Simulation summary

## TaN (tantalum nitride) in P6₃/mmc, (112̄0) biaxial strain, ε = -0.5%
RPBE results
average DOS within approximately ±0.2 eV of the Fermi level: 0.165 states/eV per atom
avg. Fermi velocity vF: 4.092 10⁵ m/s

## Cd2MgWO6 in I4/m
r²SCAN results
remark: without LO-TO splitting
highest phonon wavenumber at q = 0 (without LO–TO splitting): 874 cm-1

## BaNi2P2 in I4/mmm
GGA-PBEsol results
average DOS within approximately ±0.2 eV of the Fermi level: 0.733 states/eV per atom

## cubic cesium lead bromide, uniaxially strained by -3% along [110]
r²SCAN results
calculated energy gap: 1.93 eV

## InGa₃Sb₄ in Pmm2
PET-OMAD-S (machine-learned potential) results
cell volume per atom: 30.0 A^3/atom

## CdZn3Se2Te2 in P-4m2
GGA-PBE results
E_form: -0.55 eV per atom

## Ti₄Pt₃NiGe₄ in R3m
mBJ results
calculated direct band gap: 1.246 eV

## SnPbSTe in R3m, constrained to the HgPbSTe lattice
GGA-PBE results
average DOS within approximately ±0.2 eV of the Fermi level: 0.349 states/eV per atom
avg. Fermi velocity vF: 3.984 10⁵ m/s

## RbScTi₂O₆ in I4̄2m, at a pressure of 2.5 GPa
r²SCAN results
calculated direct band gap: 2.361 eV

## Ga₂Al₃As₄P in R3m
GFN1-xTB (tight binding) results
remark: without LO-TO splitting
highest phonon wavenumber at q = 0 (without LO–TO splitting): 407 cm-1

## B2 MoW
PET-OMat-S (machine-learned potential) results
longitudinal wave velocity of the polycrystalline aggregate: 5.568 km s⁻¹
isotropic aggregate VS: 3.032 km s⁻¹
Debye characteristic temperature from elastic data: 399.8 K

## Sc₃GaAlN₅ in I4mm
MACE-MPA-0+D3(BJ) (machine-learned potential) results
G_Hill: 137.1 GPa
VRH-averaged elastic modulus E: 338.2 GPa
C11: 417.9 GPa
C12: 79.78 GPa
C13: 139.1 GPa
C33: 351.7 GPa

## Li₂PdH₄ in I4/mmm
GGA-PBEsol results
CBM effective mass: 0.33 m₀

## ZrTiS3Se in P3m1, +1.8% shear strain between [1-100] and [0001]
r2SCAN+D3(BJ) results
calculated direct band gap: 0.457 eV

## NaAlPb in P4/nmm
SevenNet-l3i5 (machine-learned potential) results
E_form: -0.04 eV per atom

## Cs₂MoLiF₆ in Fm3̄m
HSE results
net magnetic moment μ: 0.30 Bohr magnetons per atom

## Li₂ZnFeF₇ in Ima2
PBE+U results
cell parameter a: 10.71 Å
lattice constant b: 6.832 Å
c-axis length: 7.659 Å

## InGa₅Al₂P₈ in Cm
GGA-PBEsol results
E_form: -0.40 eV per atom

## LiFeS₂O₈ in C2/m
mBJ results
calculated energy gap: 2.37 eV

## Sn₃Ge₃N₈ in Pm, +2.25% biaxial strain parallel to (100), zero out-of-plane strain
GGA-PBE results
mean distance to the closest neighbouring atom: 1.936 Å
min. Sn–1NN distance: 2.025 Å
first-shell Sn bond distance (max.): 2.126 Å

## In₂AlGaSb₄ in P3m1
GGA-PBEsol results
mass density: 5.317 g cm⁻³
mean distance to the closest neighbouring atom: 2.706 Å
cell parameter a: 4.467 Å
c-axis length: 14.70 Å
mean bond length between the Sb site and its 4 nearest neighbours: 2.744 Å

## CaZnCl₄ in P2/m
HSE06@PBE results
calculated energy gap: 5.16 eV

## Ti₃V₂N₅ in R3̄m
GGA-PBEsol results
E_form: -1.66 eV per atom

## Cs₄RhCuC₄ in P3̄m1, (112̄0) biaxial strain, ε = +1.5%
vdW-DF results
remark: doubtful
CBM effective mass: 0.55 m₀